First-principles data

When CaMgCu (P-62m) is calculated with r2SCAN, the L* value is 89, the color coordinate a* is 0.00, the colour coordinate b* is 9 and the C*ab is 9.

We ran r²SCAN+rVV10 on UAuPb2S5 (Cmc2_1) and found that its net magnetic moment μ is 0.00 μ_B/atom.

We ran r2SCAN on PdMnAs (P2_1/m) and found that its Bader partial charge averaged over Mn sites is 0.76 e, its Bader partial charge averaged over Pd sites is -0.27 e and its Bader partial charge averaged over As sites is -0.49 e.

We ran r2SCAN on YTl3As2O6 (P-3m1) and found that its electron DOS mass mde is 6.7 m_0, its effective conduction band density of states (300 K) is 4.3e+20 cm⁻³, its energy separation between the two lowest conduction bands is 0.00 eV, its hole effective mass is 1.2 m_0, its hole density-of-states effective mass is 3.7 m_0 and its Nv at 300 K is 1.8e+20 cm⁻³.

When Co2LaAsN (Cmcm) is calculated with r2SCAN, the shear elastic modulus is 75.7 GPa, the Young's modulus is 192 GPa, the ν is 0.27, the crystal density is 7.85 g/cc, the bulk modulus under hydrostatic loading is 138 GPa and the AU is 0.31.

When SnMnAc2O6 (C2/m) is calculated with r²SCAN+U shifted to the HSE06 gap, the refractive index at 589 nm normal to the bc plane is 2.08, the 589 nm refractive index along an indicatrix axis inclined at 3° to b is 2.08 and the refractive index at 3° from [001] at a wavelength of 589 nm is 2.12.

We ran r2SCAN on La5Ga (C2/m) and found that its atomic volume is 34.5 A^3/atom.

When Ag2NdSi2 (I4/mmm) is calculated with r2SCAN (remark: metallic, and in good metals electrons carry most of the heat), the electronic thermal conductivity from the Wiedemann–Franz law at 300 K is 57 W/m·K, the bulk-to-shear modulus ratio is 1.67, the longitudinal speed of sound is 5.05 km/s, the vt is 2.91 km/s, the average speed of sound is 3.23 km/s, the Debye characteristic temperature is 360 K and the minimum lattice thermal conductivity κ_min is 0.85 W/m·K.

We ran r²SCAN+rVV10 on C9H13NO10 (P-1) and found that its effective electron mass at 11° to the [110] direction is 12 m_0 and its effective electron mass at 8° to the [10−1] direction is 18 m_0.

We ran r²SCAN+rVV10 on MgPTe3 (R-3) and found that its enthalpy of formation is -0.38 eV per atom.

When RbHI3 (C2/m) is calculated with r²SCAN+rVV10, the enthalpy of formation is -0.64 eV per atom.

When C10H16 (P-421c) is calculated with r²SCAN+rVV10, the 2p orbital population per C atom (occupied states) is 3.2, the normalized first moment of the occupied C 2p projected density of states about the VBM is -3.70 eV, the 1s orbital population per H atom (occupied states) is 0.8 and the normalized first moment of the occupied H 1s projected density of states about the VBM is -3.97 eV.

We ran r²SCAN+rVV10 on MgCeRbTe3 (Cmcm) and found that its normalized first moment of the occupied Te 5s projected density of states about the VBM is -10.59 eV, its 5p orbital population per Te atom (occupied states) is 4.9 and its normalized first moment of the occupied Te 5p projected density of states about the VBM is -2.16 eV.

When SnHg2Rb2Br8 (C2/m) is calculated with r²SCAN+rVV10, the 4p orbital population per Rb atom (occupied states) is 6.0, the normalized first moment of the occupied Rb 4p projected density of states about the VBM is -10.40 eV, the 5d orbital population per Hg atom (occupied states) is 9.9, the normalized first moment of the occupied Hg 5d projected density of states about the VBM is -6.93 eV, the 5s orbital population per Sn atom (occupied states) is 2.0 and the normalized first moment of the occupied Sn 5s projected density of states about the VBM is -5.12 eV.

When Rb6TeI2Br2 (C2/m) is calculated with r²SCAN+rVV10, the calculated band gap is 1.81 eV.

We ran r2SCAN on Al2Au4Y3 (Amm2) and found that its incompressibility is 103 GPa.

When Ag2ZnGeS4 (Pmn21) is calculated with r2SCAN, the electric field gradient (EFG) Vzz at silver nuclei is 5.21 ×10²¹ V/m², the EFG asymmetry parameter η at the Ag site is 0.81, the electric field gradient (EFG) Vzz at zinc nuclei is 1.50 ×10²¹ V/m², the EFG asymmetry parameter η at the Zn site is 0.61, the modulus of the zinc nuclear quadrupole coupling e²Qq/h is 4.41 MHz and the highest zero-field quadrupole resonance frequency of the Zn nuclei is 1.25 MHz.

We ran r2SCAN on MgSc2Y (P4/mmm) and found that its reflectance at a wavelength of 450 nm is 52 %, its reflectance at a wavelength of 550 nm is 56 %, its reflectance at a wavelength of 633 nm is 56 % and its reflectance at a wavelength of 650 nm is 56 %.

We ran r2SCAN on InCu2Tb2 (P4/mbm) and found that its absorption cross section per unit volume of a small sphere in water from 400 to 700 nm is 19 μm²/μm³ and its absorption cross section per unit volume of a small sphere in water from 700 to 1350 nm is 6.1 μm²/μm³.

When FeCoRh (I4mm) is calculated with HSE06, the calculated band gap is 0.00 eV.

When La6AsP4 (Cmcm) is calculated with r²SCAN+rVV10, the enthalpy of formation is -1.67 eV per atom.

We ran HSE06 on TiK2PoS2 (Cmcm) and found that its calculated band gap is 1.14 eV.

When LaLi2KBr6 (R3) is calculated with r²SCAN+rVV10, the NN Li–Br separation is 2.67 Å, the NN La–Br separation is 2.96 Å and the NN K–Br separation is 3.15 Å.

When PtNiGe2 (P2_1/m) is calculated with r2SCAN, the shear elastic modulus is 65.2 GPa, the Young's modulus is 172 GPa, the ν is 0.31, the crystal density is 11.1 g/cc, the bulk modulus under hydrostatic loading is 153 GPa and the AU is 0.65.